Computed values

Q: What does PET-OMat-S (machine-learned potential) give for Cd4SnSe2Te3 (space group R-3m, rhombohedral)?
A: The single-crystal elastic constant C44 is 22.57 GPa, the Hill-averaged Poisson ratio is 0.309, the polycrystalline longitudinal sound velocity is 3.313 km/s, the transverse sound velocity v_t of the polycrystalline aggregate is 1.742 km/s and the elastic-constant Debye temperature T_D is 191.9 K.

Task: estimate the SevenNet-0 (machine-learned potential) result for NaAu2PO4 (space group I-42m, tetragonal) (remark: without LO-TO splitting).
Answer: ω_max(Γ) 858 1/cm

Task: estimate the HSE06 result for IrSbS (space group P21/c, monoclinic).
Answer: calculated smallest direct gap 1.820 eV

Q: What does MACE-MPA-0 (machine-learned potential) give for AuCuS (gold copper sulfide) (space group Cmcm, orthorhombic)?
A: The elastic-constant Debye temperature T_D is 184.8 K.